Formula & Symmetry & Theory & Result \\
\hline
Co2BaGe2 & I4/mmm, No. 139 & DFT-r2SCAN & largest spin magnetic moment in an atom-centered sphere 1.30 Bohr magnetons \\
ericlaxmanite (Cu4O9As2) & - & r²SCAN shifted to the HSE06 gap & long-wavelength limit of the optical refractive index n∞ 1.93; optical dielectric constant 3.73; RI at 589 nm 1.99; Δn (long-wavelength limit) 0.139; birefringence at 589 nm 0.163; Abbe's number 20 \\